Within r²SCAN+U, V5O8 (Pbca, No. 61) is found to have a site magnetic moment (max.) of 1.55 Bohr magnetons, a μ0M of 0.81 T, a Fermi-level spin polarization magnitude of 100 % and an E(lowest non-FM order) − E(FM) of 5 meV per magnetic atom.
Within r²SCAN+rVV10, CoGa2VTe6 (R-3m, No. 166) is found to have a site magnetic moment (max.) of 2.37 Bohr magnetons, a μ0M of 0.00 T, a Fermi-level spin polarization magnitude of 0.00 % and an E(lowest non-FM order) − E(FM) of -56 meV per magnetic atom.
CaCr2Te4 (Fd-3m, No. 227) was studied in r²SCAN+rVV10, where its site magnetic moment (max.) equals 3.26 Bohr magnetons, its μ0M equals 0.33 T and its E(lowest non-FM order) − E(FM) equals 25.8 meV per magnetic atom.
Li4Ni3Pd3Nb2O16 (C2/m, No. 12) was studied in r²SCAN+U, where its site magnetic moment (max.) equals 1.66 Bohr magnetons, its μ0M equals 0.00 T and its E(lowest non-FM order) − E(FM) equals -3 meV per magnetic atom.